Computed values

Calculations on LiCaBi [P4/nmm, tetragonal] with r²SCAN+rVV10 yield a formation energy from the elements of -0.94 eV per atom.
Calculations on ordered Mg0.5Cd0.5I2 [R-3m, rhombohedral] with vdW-DF3-opt2 yield a formation energy from the elements of -0.82 eV per atom.
Calculations on Ba2SrMoO6 [R3, rhombohedral] with r²SCAN yield a formation energy from the elements of -2.77 eV per atom.
With PBE, we obtain for LiRhGe [P4/nmm, tetragonal] an average volume per atom of 16.9 Å³ per atom.
Calculations on Li2AuF6 [P42/mnm] with r²SCAN yield a formation energy from the elements of -2.03 eV per atom.
Calculations on U3IrHg5 [P-62m, hexagonal] with PBE yield a largest atom-resolved magnetic moment of 2.38 μB and an abs((N_↑ − N_↓)/(N_↑ + N_↓)) at E_F of 34 %.
With r²SCAN, we obtain for MgPtIn2 [Cmcm, orthorhombic] a total magnetic moment per atom of 0.00 μB per atom.
Experiment gives Zr5Al3 (phase not stated) a density of 5.392 g/cm³ (X-ray density). With r²SCAN, we obtain for Zr5Al3 [P6_3/mcm, hexagonal] a mass density of 5.35 g/cc, a formation energy with respect to competing phases of 62 meV per atom, a cohesive energy of 5.29 eV per atom and a DOS at the Fermi level of 1.10 per eV per atom.
With PBEsol, we obtain for ThRh6As4 [P-6m2] a formation energy from the elements of -0.71 eV per atom.
Calculations on CuAl [R3, rhombohedral] with r²SCAN yield a total magnetic moment per atom of 0.00 μB per atom.
With r²SCAN, we obtain for FeCoP2 [P2_1/c, monoclinic] an average volume per atom of 11.2 Å³ per atom.
Calculations on Li2ZrSe2S [Immm, orthorhombic] with HSE06 yield an average volume per atom of 19.6 Å³ per atom.